Calculated properties

At the HSE level, the B–Mg complex (B_Ga–Mg_Ga) in GaN (gallium(III) nitride) (charge 0, spin 1/2, about C1 symmetry, nucleus: N with 4 Ga at 1.94 to 1.96 Å, 2.97 Å from the atom with the most spin) shows a principal ¹⁴N hyperfine value (smallest in size) of 1.92 MHz, a principal ¹⁴N hyperfine value (middle in size) of 1.92 MHz, a principal ¹⁴N hyperfine value (largest in size) of 9.28 MHz and a core-polarization part of the isotropic ¹⁴N hyperfine coupling of -2.37 MHz.

According to PBE0-D3(BJ)/SMD//B3LYP-D4, the reaction in water in which H₂O₂, acting with NH₃, oxidizes the Ge–Si bond of GeH(SiH₃)₂-SiH₃ (a molecular model of SiGe) (multi-step oxidation pathway, 3 extra explicit waters, 1 mol L⁻¹ pre-associated etchant) (remark: this method missed its lab check) has a Gibbs energy of the reactant complex relative to the separated reactants (25 °C) of 31.8 kJ/mol, a Gibbs energy of the first transition state relative to the separated reactants (Si-O forms, 25 °C) of 59.0 kJ/mol, a Gibbs energy of the intermediate relative to the separated reactants (with the bond whole, 25 °C) of 51.6 kJ/mol, a Gibbs energy of the second transition state relative to the separated reactants (Ge-O forms, Ge-Si breaks, O-O breaks and 2 H transfers, 25 °C) of 71.6 kJ/mol and a Gibbs energy of the product complex relative to the separated reactants (25 °C) of -367.0 kJ/mol.